r²SCAN predicts that FeAl7Si8O28 (space group P1) has a bulk elastic modulus of 141 GPa.